According to DFT-LDA, Y,Si-codoped polar orthorhombic (Pca2_1) ZrO2 with Y on 12.5% and Si on 6.25% of the cation sites and compensating vacancies on 3.12% of the O sites (stress-free, one quasi-random Zr26Y4Si2O62 cell, single domain, axis 1 the long one and 3 along the polarization as counted from fluorite) (remark: not checked against measurements; the polar phase is strongly distorted) has a piezoelectric modulus e33 of -0.55 C/m², a piezoelectric modulus e31 of 1.76 C/m², a piezoelectric modulus e32 of -0.41 C/m², a piezoelectric modulus e15 of 0.23 C/m² and a piezoelectric modulus e24 of 0.80 C/m². At the hybrid DFT (HSE06) level, Be-Zr co-doped wurtzite GaN with 4.17% Be and 4.17% Zr on the cation sites (stress-free, one quasi-random Ga44Be2Zr2N48 cell, single domain) (remark: not checked against measurements) shows a piezoelectric modulus e33 of 0.85 C/m², a piezoelectric modulus e31 of -0.40 C/m², a piezoelectric modulus e15 of -0.27 C/m² and a substrate-clamped piezoelectric coefficient (e31,f) of -0.63 C/m². According to hybrid DFT (HSE06), Sc/Mo co-substituted Pca2₁ ZrO2 (Sc on 12.5% of cation sites, Mo on 6.25% of cation sites) (stress-free, one quasi-random Zr26Sc4Mo2O64 cell, single domain, axis 1 the long one and 3 along the polarization as counted from fluorite) (remark: not checked against measurements) has a piezoelectric modulus e33 of -1.97 C/m², a piezoelectric modulus e31 of -2.98 C/m², a piezoelectric modulus e32 of -2.10 C/m², a piezoelectric modulus e15 of -0.52 C/m² and a piezoelectric modulus e24 of 0.27 C/m². According to DFT (r2SCAN), Y,Cl-codoped polar orthorhombic ZrO2 (Pca2₁) with Y on 3.12% of cation sites and Cl on 1.56% of anion sites (stress-free, one quasi-random Zr31YO63Cl cell, single domain, axis 1 the long one and 3 along the polarization as counted from fluorite) (remark: not checked against measurements) has a piezoelectric modulus e33 of -1.54 C/m², a piezoelectric modulus e31 of -2.00 C/m², a piezoelectric modulus e32 of -1.92 C/m², a piezoelectric modulus e15 of -0.33 C/m² and a piezoelectric modulus e24 of 0.68 C/m². According to r2SCAN+rVV10, Sc/P co-substituted Pca2₁ HfO2 (Sc on 6.25% of cation sites, P on 6.25% of cation sites) (stress-free, one quasi-random Hf28Sc2P2O64 cell, single domain, axis 1 the long one and 3 along the polarization as counted from fluorite) (remark: not checked against measurements) has a piezoelectric modulus e33 of -1.42 C/m², a piezoelectric modulus e31 of -1.41 C/m², a piezoelectric modulus e32 of -1.66 C/m², a piezoelectric modulus e15 of -0.31 C/m² and a piezoelectric modulus e24 of 0.80 C/m². At the DFT (r2SCAN) level, Mg/W co-substituted Pca2₁ Hf0.5Zr0.5O2 (Mg on 6.25% of cation sites, W on 6.25% of cation sites) (stress-free, one quasi-random Hf14Zr14Mg2W2O64 cell, single domain, axis 1 the long one and 3 along the polarization as counted from fluorite) (remark: not checked against measurements) shows a piezoelectric modulus e33 of -1.57 C/m², a piezoelectric modulus e31 of -2.62 C/m², a piezoelectric modulus e32 of -1.73 C/m², a piezoelectric modulus e15 of -0.43 C/m² and a piezoelectric modulus e24 of 0.65 C/m². According to r2SCAN+rVV10, polar orthorhombic (Pca21) Hf0.75Zr0.25O2 with Gd on 12.5% of the cation sites and compensating vacancies on 3.12% of the O sites (stress-free, one quasi-random Hf21Zr7Gd4O62 cell, single domain, axis 1 the long one and 3 along the polarization as counted from fluorite) (remark: not checked against measurements) has a piezoelectric modulus e33 of -0.84 C/m², a piezoelectric modulus e31 of -0.25 C/m², a piezoelectric modulus e32 of -1.11 C/m², a piezoelectric modulus e15 of 0.20 C/m² and a piezoelectric modulus e24 of 0.68 C/m². According to DFT-LDA, Ba/W co-substituted Pca2₁ ZrO2 (Ba on 3.12% of cation sites, W on 3.12% of cation sites) (stress-free, one quasi-random Zr30BaWO64 cell, single domain, axis 1 the long one and 3 along the polarization as counted from fluorite) (remark: not checked against measurements) has a piezoelectric modulus e33 of -2.12 C/m², a piezoelectric modulus e31 of -1.80 C/m², a piezoelectric modulus e32 of -1.70 C/m², a piezoelectric modulus e15 of -0.20 C/m² and a piezoelectric modulus e24 of 0.86 C/m². According to hybrid DFT (HSE06), polar orthorhombic (Pca21) HfO2 with Sr on 3.12% of the cation sites, compensating vacancies on 1.56% of the O sites and uncompensated vacancies on 3.12% of the O sites (stress-free, one quasi-random Hf31SrO61 cell, single domain, axis 1 the long one and 3 along the polarization as counted from fluorite) (remark: not checked against measurements) has a piezoelectric modulus e33 of -1.36 C/m², a piezoelectric modulus e31 of -1.59 C/m², a piezoelectric modulus e32 of -1.33 C/m², a piezoelectric modulus e15 of -0.30 C/m² and a piezoelectric modulus e24 of 0.45 C/m². At the hybrid DFT (HSE06) level, La/V co-substituted Pca2₁ ZrO2 (La on 3.12% of cation sites, V on 3.12% of cation sites) (stress-free, one quasi-random Zr30LaVO64 cell, single domain, axis 1 the long one and 3 along the polarization as counted from fluorite) (remark: not checked against measurements) shows a piezoelectric modulus e33 of -1.57 C/m², a piezoelectric modulus e31 of -2.51 C/m², a piezoelectric modulus e32 of -1.78 C/m², a piezoelectric modulus e15 of -0.52 C/m² and a piezoelectric modulus e24 of 0.67 C/m². According to DFT-LDA, La,H-codoped polar orthorhombic Hf0.5Zr0.5O2 (Pca2₁) with La on 3.12% of cation sites and H on 1.56% of anion sites (stress-free, one quasi-random Zr16Hf15LaO63H cell, single domain, axis 1 the long one and 3 along the polarization as counted from fluorite) (remark: not checked against measurements) has a piezoelectric modulus e33 of -1.64 C/m², a piezoelectric modulus e31 of -1.24 C/m², a piezoelectric modulus e32 of -1.51 C/m², a piezoelectric modulus e15 of -0.17 C/m² and a piezoelectric modulus e24 of 0.70 C/m². According to hybrid DFT (HSE06), polar orthorhombic (Pca21) Hf0.5Zr0.5O2 with Al on 6.25% of the cation sites and H on 3.12% of the anion sites (stress-free, one quasi-random Hf15Zr15Al2O62H2 cell, single domain, axis 1 the long one and 3 along the polarization as counted from fluorite) (remark: not checked against measurements) has a piezoelectric modulus e33 of -1.40 C/m², a piezoelectric modulus e31 of -1.88 C/m², a piezoelectric modulus e32 of -1.43 C/m², a piezoelectric modulus e15 of -0.34 C/m² and a piezoelectric modulus e24 of 0.69 C/m².